Computed values

The etch step *OH + *OH → *O + H2O(g) (H2O forming from OH and a neighbouring OH; once the site has reacted with 2 HF) on (001)-oriented tetragonal SrTiO₃ with a clean TiO₂-terminated surface (1.21 nm² surface cell) was studied in rev-vdW-DF2//r²SCAN+rVV10 (remark: not checked against measurements; the initial surface may have a lower form), where its energy barrier equals 0.78 eV, its energy barrier of the back reaction from the adsorbed products equals 0.10 eV and its highest overall barrier between any state and a later state, with the desorption step counted equals 1.09 eV.